Simulation summary

Co<sub>2</sub>Ir [P6/mmm] | r2SCAN | nearest neighbours (Co–Co): 2.34 Å | nearest neighbours (Ir–Ir): 2.59 Å
Y<sub>2</sub>Pt<sub>3</sub>GaGe<sub>4</sub> [P-4m2] | r2SCAN | nearest neighbours (Pt–Ge): 2.42 Å | nearest neighbours (Ga–Ge): 2.58 Å | nearest neighbours (Y–Ge): 3.10 Å
Zr<sub>2</sub>CoAs [P2<sub>1</sub>/m] | r2SCAN | nearest neighbours (Co–As): 2.45 Å | nearest neighbours (Zr–Co): 2.65 Å
RbV<sub>4</sub>Cl<sub>11</sub> [Pmma] | r²SCAN+U+rVV10 | nearest neighbours (V–Cl): 2.40 Å | nearest neighbours (Rb–Cl): 3.53 Å
Ca<sub>2</sub>Rh<sub>5</sub>InB<sub>2</sub> [P4/mbm] | r2SCAN | nearest neighbours (Rh–B): 2.17 Å | nearest neighbours (Rh–In): 2.79 Å | nearest neighbours (Ca–B): 2.80 Å
Ti<sub>4</sub>NiGa<sub>3</sub> [Pmm2] | r2SCAN | nearest neighbours (Ti–Ni): 2.47 Å | nearest neighbours (Ni–Ga): 2.49 Å | nearest neighbours (Ga–Ga): 2.53 Å | nearest neighbours (Ti–Ga): 2.65 Å
Sc<sub>4</sub>ZrZn<sub>5</sub> [P4/mmm] | r2SCAN | nearest neighbours (Sc–Zn): 2.86 Å | nearest neighbours (Zr–Zn): 2.90 Å
C<sub>12</sub>H<sub>24</sub>N<sub>10</sub>O<sub>8</sub>Zn [P-1] | r²SCAN+rVV10 | nearest neighbours (O–H): 0.98 Å | nearest neighbours (C–H): 1.08 Å | nearest neighbours (N–N): 1.31 Å | nearest neighbours (C–N): 1.33 Å | nearest neighbours (C–C): 1.39 Å | nearest neighbours (Zn–O): 2.06 Å